Q: What does HSE06 hybrid DFT give for GaAlCr$_{2}$O$_{6}$ [R3]?
A: The theoretical E$_{g}$^dir is 4.62 eV, the density is 5.26 g cm⁻³ and the decomposition energy (negative if stable) is 26 meV per atom.